Calculated properties

ZrIrPdCu (Pmmm) was studied in r2SCAN, where its Zr 4d PDOS at EF (states/eV/Zr atom) equals 0.33, its Ir 5d PDOS at EF (states/eV/Ir atom) equals 0.097, its Pd 4d PDOS at EF (states/eV/Pd atom) equals 0.045 and its Cu 3d PDOS at EF (states/eV/Cu atom) equals 0.086.
Within r2SCAN, CaAuGaAl (Cmc21) is found to have a Ca 3d PDOS at EF (states/eV/Ca atom) of 0.29, an Au 5d PDOS at EF (states/eV/Au atom) of 0.052, a Ga 4s PDOS at EF (states/eV/Ga atom) of 0.027, a Ga 4p PDOS at EF (states/eV/Ga atom) of 0.27 and an Al 3p PDOS at EF (states/eV/Al atom) of 0.27.
VFe4Au (F-43m) was studied in r2SCAN, where its V 3d PDOS at EF (states/eV/V atom) equals 0.64, its Fe 3d PDOS at EF (states/eV/Fe atom) equals 0.68 and its Au 5d PDOS at EF (states/eV/Au atom) equals 0.14.
Ca4PtAu (C2/c) was studied in r2SCAN, where its Ca 3d PDOS at EF (states/eV/Ca atom) equals 0.41, its Pt 5d PDOS at EF (states/eV/Pt atom) equals 0.10 and its Au 5d PDOS at EF (states/eV/Au atom) equals 0.032.
Mg3Rh3Bi (R-3m) was studied in r2SCAN, where its Rh 4d PDOS at EF (states/eV/Rh atom) equals 0.65, its Bi 6s PDOS at EF (states/eV/Bi atom) equals 0.098 and its Bi 6p PDOS at EF (states/eV/Bi atom) equals 0.34.
Ba2CuAu3 (Fmmm) was studied in r2SCAN, where its Ba 5d PDOS at EF (states/eV/Ba atom) equals 0.41, its Cu 3d PDOS at EF (states/eV/Cu atom) equals 0.054 and its Au 5d PDOS at EF (states/eV/Au atom) equals 0.036.
Within r2SCAN, Zr3Co8Cu (R3m) is found to have a Zr 4d PDOS at EF (states/eV/Zr atom) of 0.62, a Co 3d PDOS at EF (states/eV/Co atom) of 1.05 and a Cu 3d PDOS at EF (states/eV/Cu atom) of 0.13.
Within r2SCAN, Ti4RhPt3 (Pm) is found to have a Ti 3d PDOS at EF (states/eV/Ti atom) of 0.77, a Rh 4d PDOS at EF (states/eV/Rh atom) of 0.19 and a Pt 5d PDOS at EF (states/eV/Pt atom) of 0.14.